At the optPBE-vdW level, rhombohedral SrIr2Zn in R-3m shows a density of states within about 0.4 eV of the Fermi level of 0.707 states/eV per atom.

At the r2SCAN level, a neutral Yb vacancy in YbB2 in P6/mmm (54-atom cell) shows a mean outward shift of the defect site's first shell of neighbours of 0.033 Å and a largest shift of a host atom of 0.106 Å.

At the r²SCAN+SOC level, a 2D sheet of MgZnBi shows a work function of 3.91 eV.

According to MS1, a Be atom occupying an Al lattice site (Be_Al) in A15 Nb3Al (1/8 substitution) (remark: doubtful: it includes the strain energy of another functional's geometry) has a substitution energy of 1.26 eV.

According to r2SCAN, Sn substituting for Ti in L12 TiPt3 in Pm-3m (25% Sn) has a lattice constant a of 3.948 Å, a mean distance from the doped site to its 12 nearest neighbours of 2.843 Å and a change in volume per atom of 2.070 %.

At the rev-vdW-DF2 level, a slab cut parallel to the (110) plane of TiIrO4 (approximately 9 Å in thickness, {100}-oriented in the parent tetragonal frame, selenium in place of the outermost oxygen) shows a work function of 5.47 eV.

At the r2SCAN level, tetragonal Ta2Si (100) in I4/mcm (6.1 Å thick layer) shows a surface energy of 3.52 J/m².

At the HSEsol level, cubic Ca2Rh (111) in Fm-3m (3.9 Å thick layer) shows a work function of 2.74 eV.

At the r2SCAN level, trigonal BaCuO2 in P3121 shows a density of states within about 0.4 eV of the Fermi level of 0.522 states/eV per atom.

According to HSE03, a neutral H interstitial defect (H_i) in tetragonal TiPd4Au3 in I4/mmm (calculated in a cell of 32 atoms) has a density of states within about 0.4 eV of the Fermi level of 0.386 states/eV per atom.

At the MS-PBEl level, a Pd atom occupying a Pt lattice site (Pd_Pt) (site 2 of 4) in tetragonal Pt9Zn2Sn in P4/mmm (1/18 substitution) shows a density of states within about 0.4 eV of the Fermi level of 0.685 states/eV per atom.

According to r2SCAN, W substituting for Sc (6-fold site) in Sc2Ir in Fd-3m (1 in 16) has a density of states within about 0.4 eV of the Fermi level of 0.758 states/eV per atom.

At the BEEF-vdW level, Sc4ZrRh5 in P4/mmm (remark: doubtful: it includes the strain energy of another functional's geometry) shows a formation energy of -0.97 eV per atom.

According to MS-B86bl, tetragonal BaIrRhB2 (100) in I-4m2 (5.8 Å thick layer) (remark: doubtful: it includes the strain energy of another functional's geometry) has a surface energy of 1.57 J/m².

At the PET-OMat-S (machine-learned potential) level, Zn substituting for Al (next to 1 Ni and 7 Ru) in Ru6NiAl7 in R-3 (1 in 14) shows a substitution energy of 1.65 eV.

According to rev-vdW-DF2, a neutral Rh vacancy (8-fold site) in Ru2Rh3CoAl6 in I4/mmm (24-atom cell, from the pure elements) (remark: doubtful: it includes the strain energy of another functional's geometry) has a formation energy of 2.49 eV.

According to HSE06, Sb substituting for S (5-fold site) in CaScCuS3 in Cmcm (1 in 18) has a calculated widest gap near the Fermi level of 1.107 eV and a calculated gap between filled and empty levels of 0.000 eV.

At the r²SCAN+SOC level, C substituting for N in Ti3Ga2N in P4132 (1 in 4) shows a substitution energy of 2.14 eV.

At the PBEsol level, tetragonal IrCu3 (100) in P4/nmm (6.7 Å thick layer) shows a surface energy of 2.32 J/m².

According to HSE06, orthorhombic ordered PbCd3Se2Te0.5S1.5 in Fmm2 has a formation energy of -0.61 eV per atom.

At the PBEsol level, S substituting for O in RuO2 in P42/mnm (1 in 16) shows a density of states within about 0.4 eV of the Fermi level of 0.631 states/eV per atom.

At the PBEsol level, a neutral O vacancy (V_O) (next to 1 Al and 1 Ti) in trigonal Sr3Ti2AlO9 in P-3m1 (calculated in a cell of 45 atoms) shows a density of states within about 0.4 eV of the Fermi level of 0.268 states/eV per atom.

According to PBEsol, the (010) surface of RbHgF2Br in P21/m (7.3 Å film) has an electron affinity of 3.69 eV.

At the PET-OMAD-S (machine-learned potential) level, rhombohedral MgSc2Au4In (11-20) in R-3m (11.7 Å thick layer) shows a surface energy of 1.09 J/m².